[ωB97M-V//r2SCAN+rVV10] PMe3 adsorbed on α-cristobalite SiO2(101) with 4.9 single silanols per nm², coverage 0.61 per nm², intact (remark: the same calculation in r2SCAN+rVV10 missed its lab check): binding energy to the surface (negative if bound) = -0.64 eV
[ωB97M-V//r2SCAN+rVV10] Zr(NEtMe)4 adsorbed on bare α-Al2O3(0001), coverage 0.73 × 10¹⁴ cm⁻², molecular state (remark: not checked against measurements): binding energy to the surface (negative if bound) = -6.61 eV
[rev-vdW-DF2//r2SCAN+rVV10] CHF3 on Si(100)(2×1) with a single OH and a single H on each dimer, the OH groups aligned on one side of the row, coverage 0.85 × 10¹⁴ cm⁻², molecular state (remark: not checked against measurements): binding energy to the surface (negative if bound) = -0.26 eV
[RPBE-D3//r2SCAN+rVV10] CH4 on unpassivated Cu2O(111), coverage 0.81 × 10¹⁴ cm⁻², molecular state (remark: distant slab atoms move, so it may depend on the cell's size; the surface is metastable, as it has a lower form): binding energy to the surface (negative if bound) = -0.27 eV
[r2SCAN+rVV10//rev-vdW-DF2] adsorbed MoF6 on Mo(110) with preadsorbed CH3 at 3.6 per nm², supercell area of 1.12 nm² (remark: the same calculation in rev-vdW-DF2 missed its lab check on clean surfaces; it may split as it lands): ΔE_ads (negative for stable adsorption) = -3.61 eV, adsorption energy difference from the bare surface (positive if weaker) = -0.24 eV
[HSE06-D3//r2SCAN+rVV10] WF6 adsorbed on bare Ge(100), with buckled dimers (p(2×2)), coverage 0.78 per nm², intact (remark: the same calculation in r2SCAN+rVV10 missed its lab check; partly dissociated, with a bond stretched by over 18%): binding energy to the surface (negative if bound) = -0.73 eV
[HSE06-D3//r2SCAN+rVV10] octafluorocyclobutane adsorbed on bare monoclinic HfO2(-111), coverage 0.76 × 10¹⁴ cm⁻², molecular state (remark: not checked against measurements): binding energy to the surface (negative if bound) = -0.51 eV
[RPBE-D3//r2SCAN+rVV10] tricarbonyl(1,3-cyclohexadiene)ruthenium adsorbed on diamond(100)-(2×1), with one H on each dimer atom, coverage 0.99 × 10¹⁴ cm⁻², molecular state (remark: not checked against measurements): binding energy to the surface (negative if bound) = -0.50 eV
[HSE06-D3//r2SCAN+rVV10] In(NMe2)3 adsorbed on bare amorphous InGaZnO4, coverage 0.86 × 10¹⁴ cm⁻², molecular state (remark: not checked against measurements; one small patch, and a learned potential made the glass; counts from the monomer, though the vapour can be largely dimers): binding energy to the surface (negative if bound) = -4.52 eV
[r2SCAN+rVV10] 3-hexyne adsorbed on bare monoclinic WO3(001), coverage 0.92 × 10¹⁴ cm⁻², molecular state (remark: the gap nearly closes, so it's sensitive to the cell and method): binding energy to the surface (negative if bound) = -1.55 eV
[HSE06-D3//r2SCAN+rVV10] Sn(NMe2)4 adsorbed on Si0.5Ge0.5(100)-(2×1), with one H on each dimer atom, coverage 0.82 × 10¹⁴ cm⁻², molecular state (remark: not checked against measurements; one random arrangement of the alloy; at best metastable, as a reacted form is lower in r2SCAN+rVV10): binding energy to the surface (negative if bound) = -0.84 eV
[ωB97M-V//r2SCAN+rVV10] EtCOOH adsorbed on hydroxylated anatase TiO2(001), with 4.7 terminal OH per nm², coverage 0.78 × 10¹⁴ cm⁻², molecular state (remark: not checked against measurements; the real surface's reconstruction is left out): binding energy to the surface (negative if bound) = -0.89 eV
[rev-vdW-DF2] HfI4 on 1 ML fcc-site H preadsorbed on Ru(0001), coverage 0.99 × 10¹⁴ cm⁻², molecular state (remark: not checked against measurements): binding energy to the surface (negative if bound) = -0.59 eV
[rev-vdW-DF2] SiMe2(NMe2)2 adsorbed on bare Rh(111), coverage 1.01 per nm², intact (remark: the same calculation in r2SCAN+rVV10 missed its lab check): binding energy to the surface (negative if bound) = -1.69 eV
[vdW-DF2] SiMe2(NMe2)2 adsorbed on bare Ir(111), coverage 0.98 × 10¹⁴ cm⁻², molecular state (remark: the same calculation in r2SCAN+rVV10 missed its lab check): binding energy to the surface (negative if bound) = -0.89 eV
[optB88-vdW//rev-vdW-DF2] AlH2Br* on Al-terminated Al3Ti(110) (remark: the same calculation in rev-vdW-DF2 missed its lab check): ΔE_ads (negative for stable adsorption) = -1.90 eV, energy of formation from Al(s), HBr(g) and H2(g) = -2.28 eV
[HSE06-D3//r2SCAN+rVV10] acetic acid adsorbed on fluorinated bixbyite Y2O3(111), with 3.1 bridging F per nm², coverage 0.52 × 10¹⁴ cm⁻², molecular state (remark: not checked against measurements; at best metastable, as a reacted form is lower in r2SCAN+rVV10): binding energy to the surface (negative if bound) = -1.47 eV
[RPA@PBEsol//r2SCAN+rVV10] HfCl4 adsorbed on β-Si3N4(0001) with 6.0 F and 6.0 NH per nm², coverage 0.67 per nm², intact (remark: not checked against measurements): binding energy to the surface (negative if bound) = -0.48 eV
[r2SCAN+rVV10] VOCl3 adsorption complex on clean Cu(111), coverage 1.14 × 10¹⁴ cm⁻², molecular state (remark: this method missed its lab check): binding energy to the surface (negative if bound) = -1.86 eV
[r2SCAN+rVV10] bare m-ZrO2(-111) with adsorbed SiH2I2, coverage 0.75 × 10¹⁴ cm⁻², molecular state (remark: not checked against measurements; partly dissociated, with a bond stretched by over 18%; at best metastable, as a reacted form is lower in r2SCAN+rVV10): binding energy to the surface (negative if bound) = -1.95 eV
[RPBE-D3//r2SCAN+rVV10] SiPh(OMe)3 adsorbed on 4H-SiC(0001), with one OH on each top Si atom, coverage 0.56 × 10¹⁴ cm⁻², molecular state (remark: not checked against measurements; an idealized termination): binding energy to the surface (negative if bound) = -0.80 eV
[rev-vdW-DF2] HCl adsorbed on the Cl-precovered (8.5 nm⁻²), Co/Si-terminated CoSi(100) surface, supercell area of 1.17 nm² (remark: this method missed its lab check on clean surfaces; the surface itself rearranges): ΔE_ads (negative for stable adsorption) = -0.22 eV
[RPBE//rev-vdW-DF2] WF5 adsorbed on Si-terminated tetragonal WSi2(112) (remark: the same calculation in rev-vdW-DF2 missed its lab check; some starts fell apart, so it may be short-lived): ΔE_ads (negative for stable adsorption) = -1.40 eV, energy of formation from W(s), HF(g) and H2(g) = -2.24 eV